Within GGA-PBEsol, the hop of a single Sb impurity into an adjacent Nb vacancy in niobium (Nb) (space group Im-3m, #229) (jump vector (0.5, 0.5, 0.5) in fractional coordinates, jump length 2.86 Å) (remark: not checked against measurements) is found to have a forward hop barrier of 0.76 eV.
the abstraction reaction SiH2Cl2 + CF3 → SiHCl2 + CHF3 in the gas phase was studied in transition-state theory with Eckart tunneling on ωB97M-V//ωB97X-D3(BJ), where its log10 of the per-collision reaction probability at 100 °C in the high-pressure limit equals -6.3, its log10 of the per-collision reaction probability at 200 °C in the high-pressure limit equals -5.8, its log10 of the per-collision reaction probability at 300 °C in the high-pressure limit equals -5.5 and its log10 of the per-collision reaction probability at 400 °C in the high-pressure limit equals -5.2.
Within rev-vdW-DF2, a single Ru-for-Ti substitution 3.8 Å under the mixed Si–Ti termination of Ti5Si3(0001) is found to have a vertical position of Ru above the clean surface's outermost atoms of -3.87 Å, an off-site displacement of Ru of 0.02 Å, a distance between Ru and the closest Ti atom of 2.53 Å, a distance between Ru and the closest Si atom of 2.54 Å, a QTAIM charge of Ru of -0.92 e and a maximal displacement magnitude among host atoms of 0.11 Å.
Within HSE06 on r2SCAN geometries, an In atom (bonded to 6 O; 3.91 Å from the defect) at an O vacancy (charge 0; the missing O was bonded to 2 In and 2 Ga; nearest metals Ga at 1.8 Å, In at 1.9 Å, Ga at 2.2 Å, In at 2.7 Å and Ga at 3.3 Å) in amorphous InGaO_x (In/Ga = 3/1) (remark: such values missed their lab check, which had only other elements; a learned potential made the glass; it may ionize in a larger cell) is found to have a quadrupole coupling constant C_Q of ¹¹⁵In of 335 MHz.
Within r2SCAN + SOC, Ca2MgPt2 (space group Immm, #71) (remark: not checked against measurements) is found to have a SF, summed over both spins of 19.4 Å⁻², a Fermi velocity averaged over the Fermi surface of 6.83 ×10⁵ m/s and a g(EF), electronic density of states per atom at the Fermi level of 0.425 states/(eV atom).
Within PBE0-D3(BJ), gaseous TiCl4(NH3) is found to have a molecular dipole of 5.01 D, an E_HOMO of -8.76 eV, a calculated frontier orbital energy gap of 5.42 eV, a zero-point vibrational energy of 118.0 kJ mol⁻¹, a standard absolute molar entropy, 298 K of 405 J/(mol K) and a harmonic frequency of the strongest IR band of 459 cm-1.
Within r2SCAN+rVV10//rev-vdW-DF2, the reaction Ti(N(CH3)2)3(NH2)(Cp)* → Ti(HN(CH3)2)(N(CH3)2)2Cp(NH)* on N/Ti-terminated TiN(100) (remark: the same calculation in rev-vdW-DF2 missed its lab check; further bonds break past the saddle) is found to have an Ea from the adsorbed reactant of 1.49 eV.
The reaction [C5H7O2]* + Hf(NO3)4 → NO3* + [C5H7O2]Hf(NO3)3 at a full inhibitor layer of acetylacetone (enol) (bound by Hacac + NH2* → C5H7O2* + NH3; 3.4 per nm²) on amorphous Si3N4 film surface with NH2 and NH site densities of 4.3 and 4.3 nm⁻², respectively (1.16 nm² periodic slab model) was studied in HSE06-D3(BJ)//r2SCAN+rVV10 (remark: not checked against measurements; a higher saddle may lie on the way; from a constrained structure, not a true saddle; its edge-sharing tetrahedra may be unusually reactive; one patch of a glass that a learned potential made; the slab has a lower form), where its apparent barrier (transition state vs. separated reactants) equals 3.40 eV and its activation barrier from the adsorbed state equals 4.90 eV.
The band of the O-H stretch of hydrogen-bonded OH bonded to Si (the lower in wavenumber of 2 such; one mode per cell) at the reacting site after the step O-H* + SiH3(NiPr2) → O-SiH3* + HNiPr2 on amorphous SiO2 surface carrying 4.1 × 10¹⁴ OH/cm² (slab model with a cell area of 1.5 nm²) was studied in GGA-PBEsol (remark: such values missed their lab check in r2SCAN+rVV10; one small patch, and a learned potential made the glass; the product may have lower forms), where its harmonic frequency equals 3147 cm-1.
Within r²SCAN, CsCl-type RhAl(110) with one S adatom per surface cell (surface unit cell of area 100 Å²) is found to have a mean Al-S bond length between added atoms and substrate of 2.28 Å and a mean Rh-S bond length between added atoms and substrate of 2.69 Å.
The removal of one surface atom as GeF4(g) on initially bare Si0.5Ge0.5(100), with buckled dimers (p(2×2)), after adsorbing 6.5 HF per nm² (in-plane supercell area: 1.23 nm2) was studied in rev-vdW-DF2//r2SCAN+rVV10 (remark: not checked against measurements; a rebuilt layer, which a real surface needn't reach; an upper bound; one random arrangement of the alloy), where its ΔE_removal at the most favorable site found, with any ligands drawn from the surface equals 6.33 eV.
Within GGA-PBEsol, interstitial Ge (Ge_i) diffusion in 4H-silicon carbide (path: the lowest for long-range travel within one plane, charge 0) (remark: a rival form or path lies close; not checked against measurements) is found to have an activation volume for migration (positive when the barrier increases with pressure) of -3.8 Å^3, a biaxial strain sensitivity of the activation energy for migration, (001) plane, tension positive of 124 meV/%, a (∂Em/∂ε)_min over orientations, uniaxial stress along [100], tension positive of -55 meV/% and an upper limit over orientations of the slope of hopping barrier versus tensile strain, uniaxial loading along [100] of 181 meV/%.
Within HSE06 on r2SCAN geometries, a Zn atom (bonded to 4 O; to 5 O without the defect; 3.54 Å from the defect) at an O vacancy holding one H (charge -1; as H on metal; the missing O was bonded to 2 In, 1 Ga and 1 Zn; nearest metals Zn at 1.9 Å, In at 2.0 Å, In at 2.5 Å, Ga at 2.6 Å and Zn at 3.2 Å) in amorphous oxide with a metal composition of In:Ga:Zn = 2:1:2 (remark: such values missed their lab check; a learned potential made the glass; metals trap two of the electrons, and in HSE06 such forms are almost never as stable as charge +1) is found to have a ⁶⁷Zn quadrupolar coupling constant C_Q of 26.6 MHz.
Within HSE, substitutional Cu on the In site in bixbyite indium oxide (charge -1, spin 1/2, on the In site with 6 O at a mean 2.19 Å, about C2 symmetry, nucleus: In with 6 O at 2.11 to 2.22 Å, 3.4 Å from the atom with the most spin, mean of 2 alike) (remark: the isotropic part lacks core polarization) is found to have an indium-115 isotropic HFC constant of -10.3 MHz and an axial hyperfine parameter b for indium-115 (with A∥ = a + 2b) of 0.32 MHz.
An O atom (bonded to 1 In, 2 Ga and 1 Zn; 3.41 Å from the defect) at interstitial H (charge +1; as a hydroxyl; nearest metals Zn at 2.5 Å, In at 2.6 Å, Zn at 2.6 Å, Ga at 2.7 Å and Zn at 2.9 Å) in underdense amorphous InGaZnO4 of density 5.53 g/cm³ was studied in r²SCAN (remark: not checked against measurements; a learned potential made the glass; the structure isn't a minimum in HSE06; includes a lasting rearrangement of the glass; without the cell's charged background, about 0.2 eV higher per unit of positive charge; with the core hole its sign may differ), where its O 1s binding energy shift in the initial-state approximation, relative to the O mean in the pristine film equals 0.27 eV and its initial-state O 1s core-level binding energy shift relative to the same atom in the defect-free structure equals 0.27 eV.
Within RPBE//rev-vdW-DF2, the reaction Ru(C6H6)(chd)* → Ru(cyclo[CH2CHCHCHCHCH])(C6H6)* + H* on Ru(0001) precovered with 7.5 NH per nm² (1.59 nm² cell, chd: 1,3-cyclohexadiene) (remark: it binds differently on the clean surface) is found to have a transition-state energy relative to that on the clean surface, both referenced to the gas phase of 0.65 eV.